Simulation summary

With GGA-PBEsol, we obtain for YPt₂NiB [P4/mmm] an E_form of -0.65 eV/atom.
Calculations on SrIr2As2 [I4/mmm] with AM05 yield an E_form of -0.59 eV/atom.